Cl1 F7 Ge2 Sn1 (Cm) | r²SCAN+rVV10 | electron effective mass m* 1.02 m₀
Al1 In2 Se2 Te1 (Cm) | rev-vdW-DF2 | electron effective mass m* 0.10 m₀